First-principles data

Calculations on the reaction Hf(NMe2)4 → Hf(NMe2)3* + NMe2* (Hf(NMe2)4 = tetrakis(dimethylamido)hafnium) on model native oxide of W: a-WO₃, 4.1 OH nm⁻² (simulation cell cross-section 1.46 nm²) with HSE06-D3(BJ)//r2SCAN+rVV10 (remark: not checked against measurements; one patch of a glass that a learned potential made) yield a reaction energy (from the separated reactants to the adsorbed products) of -1.94 eV.
Calculations on a surface O atom (bonded to H and 2 Al, and to Hf of the adsorbate; donating an H bond to O; level with the adsorbate-free surface's top heavy atom; one of 2 alike) beside the adsorbed product of the step O-H* + Hf(MeCp)2Me(OMe) → O-Hf(MeCp)2(OMe)* + CH4 on hydroxyl-covered (0001) face of alpha-Al₂O₃ bearing 15.3 bridged OH groups per square nanometre (surface concentration Γ = 0.73 nm⁻²) with PBEsol ΔSCF on r2SCAN+rVV10 geometries (remark: its lab check passed, but had no case like this; the product may have lower forms) yield a core-level O 1s binding energy (from the vacuum level of the adsorbate-free surface, calibrated to one measured line) of 535.77 eV and a core-level O 1s binding-energy shift (relative to the substrate's own line) of 1.43 eV.
With DLPNO-CCSD(T)/CBS//B3LYP-D4 plus ωB97M-V/SMD solvation with no outer waters, we obtain for the aqueous equilibrium [Sn(H2O)5]²⁺ + HPO4²⁻ ⇌ [Sn(HPO4)(H2O)3] + 2 H2O (ligand, in any protonation state: phosphate) (remark: the same calculation in ωB97M-V/SMD missed its lab check; the method's mean absolute error on like measurements is 9.5 log units) a log10 of the binding constant at 25 °C of 22.7.
Calculations on Al at the Σ7 (21-30)[0001] symmetric tilt grain boundary in hcp Ru (substituting for Ru, 1.64 solute atoms per nm²) with PBEsol + Landauer transport (remark: the same calculation in r2SCAN missed its lab check on pure metals' clean boundaries; may not be converged) yield a specific resistance added to the clean boundary's of 0.123 fΩ m², a specific resistance of 0.702 fΩ m², a mean electron reflection probability of 50.6 % and a Landauer conductance per area of 0.7207 ×10¹⁵ S/m².
Calculations on a substitutional iron impurity at the zirconium site in monoclinic O₂Zr (P2₁/c, #14) (charge -1, spin 5/2, about C1 symmetry, nucleus: O with 1 Fe at 1.97 Å and 2 Zr at 2.07 to 2.14 Å, 1.97 Å from the atom with the most spin) with r2SCAN on HSE06 geometries (remark: in a test radical the isotropic part was over 25% off the all-electron value) yield an isotropic ¹⁷O hyperfine coupling a of -15.3 MHz and an axial ¹⁷O hyperfine coupling b (A∥ = a + 2b) of -2.42 MHz.
With RPBE//rev-vdW-DF2, we obtain for an adlayer of atomic Cl on Al-terminated Al3Ti(110) (1.4 nm² cell) (remark: not checked against measurements; the surface itself rearranges; at best metastable in rev-vdW-DF2; may be far too high, as forms that rebuild the surface were set aside) a mean formation energy per adsorbate (8.6 per nm², against Cl2(g)) of -1.86 eV.
Calculations on NaPd₃Si₂ (sodium palladium silicide) (Imm2, #44) (after r2SCAN structural relaxation, unit cell with c < a < b) with r²SCAN yield a product ρλ of resistivity and mean free path (constant mean free path, along a) of 33.1 ×10⁻¹⁶ Ω m², a product ρλ of resistivity and mean free path (constant mean free path, along b) of 25.6 ×10⁻¹⁶ Ω m², a product ρλ of resistivity and mean free path (constant mean free path, along c) of 28.6 ×10⁻¹⁶ Ω m² and a product ρλ of resistivity and mean free path (constant mean free path, from the conductivity's mean over directions) of 28.8 ×10⁻¹⁶ Ω m².
Calculations on a freestanding (101)-oriented tetragonal HfO₂ (P42/nmc) thin film with a thickness of 6 cation layers (indexed on a 3.6 × 3.6 × 5.2 Å cell, bare, doped with 2 N for O and 1 O vacancy per 45 Å² cell, dopants in the second cation layer) with r2SCAN+rVV10 (remark: not checked against measurements; the doped film is only metastable; the k-mesh can miss a band edge) yield an ionisation energy (face near the dopants) of 6.02 eV, an ionisation energy (far face) of 7.02 eV, an electron affinity (face near the dopants) of 1.95 eV, an electron affinity (far face) of 2.95 eV and a calculated band gap (counting any surface states) of 4.07 eV.
With LAK on r2SCAN geometries, we obtain for an In atom (bonded to 6 O; 3.75 Å from the defect) at an O vacancy (charge +2; the missing O was bonded to 1 In and 3 Zn; nearest metals Zn at 1.9 Å, Zn at 2.1 Å, In at 2.2 Å, Zn at 2.5 Å and Zn at 3.6 Å) in amorphous 1:1:4 indium-gallium-zinc oxide (remark: such values missed their lab check, which had only other elements; a learned potential made the glass) a quadrupole coupling C_Q of ¹¹⁵In of -112 MHz.
With HSE, we obtain for V₂B₃ (vanadium boride) (Cmcm, #63) (remark: not checked against measurements) a Fermi surface area summed over both spins of 29.7 Å⁻², a mean Fermi velocity of 5.29 ×10⁵ m/s and a density of states at the Fermi level of 0.320 states/(eV atom).
With r2SCAN+rVV10, we obtain for AsH₃ on the clean bixbyite Y₂O₃(111) surface (undissociated, 0.52 molecules/nm²) (remark: at best metastable, as a reacted form is lower in r2SCAN+rVV10) a deformation energy of the surface of 0.02 eV, a deformation energy of the adsorbate of 0.02 eV, an interaction energy of the deformed adsorbate and surface of -0.62 eV, a nonlocal dispersion term of the adsorption energy of -0.17 eV, a zero-point energy change on adsorption of 0.05 eV and a highest harmonic wavenumber of the adsorbate of 2270 cm-1.
With RPBE//rev-vdW-DF2, we obtain for CHCHCHCHC* → CHCHCHC* + CH* on Al/Ni-terminated NiAl(110) (remark: not checked against measurements) a reaction energy (each species adsorbed separately) of 0.60 eV.
With r2SCAN on HSE06 geometries, we obtain for a defect pair of a substitutional oxygen impurity at the carbon site and the silicon vacancy in 4H-CSi (P6₃mc, #186) (4H polytype, charge 0, spin 1, on the hexagonal site of C and the quasi-cubic site of Si, about Cs symmetry, nucleus: Si with 4 C at 1.82 to 1.92 Å, 3.67 Å from the atom with the most spin) a net spin on the atom (in its Voronoi cell) of 0.000 electrons.
Calculations on an ordered alloy formed by replacing 1 out of every 8 N atoms with Si in AlN (aluminum nitride) (P6₃mc, #186) (WZ structure, P3m1 Al₈N₇Si cell, charge state q = 0, tension ∥ [0001], other σij = 0) with r²SCAN (remark: run without spin, though a magnetic state lies lower at the highest stress) yield a transverse strain (perpendicular to the load and to [2-1-10], at 10.4% tensile strain) of -1.6 %, a transverse strain (perpendicular to the load and to [2-1-10], at 10.7% tensile strain) of -1.6 % and a transverse strain (perpendicular to the load and to [2-1-10], at 11% tensile strain) of -1.6 %.
Calculations on an O atom (bonded to 3 In; 3.35 Å from the defect) at an O vacancy (charge +2; the missing O was bonded to 3 In; nearest metals In at 2.2 Å, In at 2.3 Å, In at 2.6 Å, Ga at 3.3 Å and Zn at 3.7 Å) in amorphous InGaZnO4 of low density (4.75 g/cm³) with r²SCAN (remark: not checked against measurements; a learned potential made the glass; includes a lasting rearrangement of the glass; without the cell's charged background, about 0.2 eV higher per unit of positive charge; with the core hole its sign may differ) yield an initial-state O 1s binding-energy shift (relative to its element's mean in the defect-free film) of 0.25 eV and an initial-state O 1s binding-energy shift (relative to the same atom without the defect) of 0.38 eV.
With HSE06 on r2SCAN+rVV10 geometries, we obtain for Pca2₁ HfO₂ with 6.25% Y on cation sites, compensated by vacancies on 1.56% of O sites ((111) growth plane, +1% biaxial strain, disorder represented by a single quasi-random Hf₃₀Y₂O₆₃ supercell) (remark: not checked against measurements) a calculated band gap (counting any defect levels) of 4.98 eV.
Calculations on the reaction Nb(N(CH3)2)5(g) + 19/2 SiH2Cl2(g) → NbSi2(s) + 4 SiHCl3(g) + 7/2 SiCl2(g) + 5 HCN(g) + 10 H2(g) + 5 CH4(g) with ωB97M-V with measured sublimation enthalpies and rev-vdW-DF2's formation energy of the solid (remark: this method missed its lab check) yield a reaction enthalpy at 298 K of 7.26 eV.
With PBE0-D3(BJ)//ωB97X-D3(BJ), we obtain for the reactant complex of the gas-phase ligand exchange Pt(CH3)3Cp + AlH3 → PtH(CH3)2Cp + AlH2(CH3) (singlet) (remark: not checked against measurements) an enthalpy at 298 K relative to the separated reactants of -83.4 kJ/mol.
Calculations on a defect pair of a substitutional nitrogen atom and a carbon interstitial defect in diamond cubic Si (in the q = +1 charge state) with r²SCAN (remark: such values missed their lab check; one k-point can split like atoms by about 0.3 eV; the frozen core may make Si's shifts 10 to 20% too large) yield an initial-state Si 2p binding-energy shift from the perfect crystal (one atom 3.8 Å from the defect's centre, the higher in value of 2 sorts there) of 0.53 eV, an initial-state Si 2p binding-energy shift from the perfect crystal (one atom 4.7 Å from the defect's centre) of 0.27 eV, an initial-state Si 2p binding-energy shift from the perfect crystal (mean over 2 atoms 4.8 Å from the defect's centre) of 0.16 eV and an initial-state Si 2p binding-energy shift from the perfect crystal (mean over 2 atoms 5.0 Å from the defect's centre) of 0.23 eV.
Calculations on an In atom (with a share of the trapped electrons; neighbours O at 2.12, 2.31, 2.34, 2.37 and 2.48 Å; nearest metal In at 2.98 Å; 1.89 Å from the defect) at an O vacancy (charge 0; the missing O was bonded to 3 In; nearest metals In at 1.7 Å, In at 1.9 Å, In at 2.6 Å, Ga at 3.4 Å and Ga at 3.5 Å) in amorphous In-Ga oxide (In:Ga = 1:1) with HSE06 ΔSCF on r2SCAN geometries (remark: not checked against measurements; a learned potential made the glass) yield a core-level In 3d binding-energy shift (relative to its element's mean in the defect-free film) of -0.16 eV.
Calculations on an O atom (bonded to 3 Ga; 1.79 Å from the defect) at an O vacancy holding two H (charge +2; as one H on metal and a hydroxyl; the missing O was bonded to 1 In and 2 Ga; nearest metals Ga at 1.8 Å, In at 2.1 Å, Ga at 2.2 Å, In at 3.3 Å and Ga at 3.6 Å) in amorphous In-Ga oxide (In:Ga = 1:2) with r²SCAN (remark: not checked against measurements; a learned potential made the glass; the structure isn't a minimum in HSE06; without the cell's charged background, about 0.2 eV higher per unit of positive charge; with the core hole its sign may differ) yield an initial-state O 1s binding-energy shift (relative to its element's mean in the defect-free film) of -0.06 eV and an initial-state O 1s binding-energy shift (relative to the same atom without the defect) of 0.09 eV.
Calculations on an S atom (in C2H5S; bonded to C, and to Si of the surface; accepting an H bond from O) of reacted EtSH (split into C2H5S (on Si) and H (on O)) on dehydrated amorphous SiO₂ surface exposing strained silicon atoms and bearing 1.4 free OH groups per square nanometer (surface concentration Γ = 0.69 nm⁻²) with r2SCAN ΔSCF on r2SCAN+rVV10 geometries (remark: not checked against measurements; one small patch, and a learned potential made the glass; the surface is metastable, as it has a lower form; other products may be lower) yield a core-level S 2p3/2 binding-energy shift (relative to S bonded to H and C in gaseous EtSH) of -0.95 eV, an initial-state part of the S 2p3/2 shift (relative to S bonded to H and C in gaseous EtSH) of 0.38 eV and a final-state (screening) part of the S 2p3/2 shift (relative to S bonded to H and C in gaseous EtSH) of -1.33 eV.
With RPBE on rescaled rev-vdW-DF2 geometries, we obtain for the atomic C adsorbate on the Mo(110) slab (C coverage 1.8 atoms/nm², lowest-energy site) (remark: the same calculation in rev-vdW-DF2 missed its lab check on pure metals) an adsorption energy (C taken from gaseous CH4 minus 2 H2, negative if exothermic) of 1.37 eV.
Calculations on a 5-layer stack of MoS2 in AbA BcB CbC BaB AbA stacking (sites lettered from the bottom, anions in capitals) with optB86b-vdW (remark: not checked against measurements) yield a valence band maximum relative to the vacuum above of -5.548 eV and a conduction band minimum relative to the vacuum above of -4.582 eV.
With DLPNO-CCSD(T)/CBS//B3LYP-D4 plus ωB97M-V/SMD solvation, we obtain for the aqueous cleavage of the Si-C bond of Si(OH)3-CH2NH2 (a cluster model of a low-k film, as made or after a plasma) by F⁻ (associative pathway, 3 additional explicit waters, etchant concentration 1 mol/L) (remark: this method missed its lab check) a Gibbs energy of the reactant complex relative to the separated reactants (25 °C) of 17.9 kJ/mol, a Gibbs energy of the first transition state relative to the separated reactants (Si-F forms, 25 °C) of 73.4 kJ/mol, a Gibbs energy of the intermediate relative to the separated reactants (adduct, 25 °C) of 54.6 kJ/mol, a Gibbs energy of the second transition state relative to the separated reactants (Si-C breaks and H transfer, 25 °C) of 113.4 kJ/mol and a Gibbs energy of the product complex relative to the separated reactants (25 °C) of -85.2 kJ/mol.
Calculations on the reaction [C4H9O3P]H* + Hf(NEtMe)4 → [C4H9O3P]Hf(NEtMe)3* + HNEtMe (Hf(NEtMe)4 = tetrakis(ethylmethylamido)hafnium) at a full inhibitor layer of butylphosphonic acid (bound by BuPO3H2 → PC4H10O3* + ½ H2; 5.4 per nm²), less one molecule per cell, on clean Cu(111) (simulation cell cross-section 1.48 nm²) with r2SCAN+rVV10 (remark: not checked against measurements; an unconfirmed saddle; the reference layer relaxed to a lower form) yield a transition-state energy (relative to the separated reactants) of 0.86 eV and an activation barrier (from the adsorbed state) of 1.49 eV.
Calculations on CCHCO_ads on cobalt (0001) with RPBE//rev-vdW-DF2 (remark: the same calculation in rev-vdW-DF2 missed its lab check) yield a formation energy (against CH4(g), H2O(g) and H2(g)) of 5.56 eV.
Calculations on the dissociation of gaseous IrI(CO)₃ into IrI(CO)₂ and CO with B2GP-PLYP-D3(BJ)//ωB97X-D3(BJ) (remark: not checked against measurements) yield a bond dissociation energy at 0 K of 1.66 eV.
With HSE06 on r2SCAN+rVV10 geometries, we obtain for a vacuum-separated Hf₀.₅Zr₀.₅O₂ (110) slab containing 8 cation planes and constructed from the non-centrosymmetric orthorhombic structure (space group Pca2_1) (polar c axis, alternating Hf and Zr planes, under +1.5% biaxial strain, clean surfaces) (remark: not checked against measurements; the k-mesh can miss a band edge) an electron affinity (from the bulk band edge, mean of both faces) of 1.16 eV.
With PBE0-D3(BJ), we obtain for gaseous Mn(dmae)2 (dmae: 2-dimethylaminoethoxo) a dipole moment of 3.75 D, a HOMO energy of -5.00 eV, a calculated HOMO-LUMO gap of 4.63 eV, a zero-point energy of 757.0 kJ/mol, a standard entropy at 298 K of 542 J/(mol K) and a harmonic wavenumber of the strongest infrared band of 1156 cm-1.
With HSE06 on r2SCAN geometries, we obtain for a Zn atom (bonded to 4 O; 3.97 Å from the defect) at an O vacancy holding two H (charge +2; as one H on metal and a hydroxyl; the missing O was bonded to 1 Ga and 3 Zn; nearest metals Ga at 1.7 Å, Zn at 2.1 Å, Zn at 2.2 Å, Zn at 2.7 Å and Ga at 3.0 Å) in amorphous In-Ga-Zn oxide (In:Ga:Zn = 1:3:2) (remark: such values missed their lab check; a learned potential made the glass; includes a lasting rearrangement of the glass) a quadrupole coupling C_Q of ⁶⁷Zn of -28.2 MHz.
Calculations on rutile TiO2 with 1 Zr for Ti in 8 formula units ((101) film clamped to the lattice of IrO2, space group P-1, the ideal rutile cell's axes, single domain at 0 K and fixed strain) with DFT-LDA (remark: the same calculation in r2SCAN+rVV10 missed its lab check; a very soft mode makes the permittivity uncertain normal to the film; for one orientation of the dopants; its symmetry isn't settled; undoped rutile TiO2 comes out much too soft) yield a lowest principal static permittivity of 139, a lower bound on the middle principal static permittivity of 170 and a lower bound on the highest principal static permittivity of 340.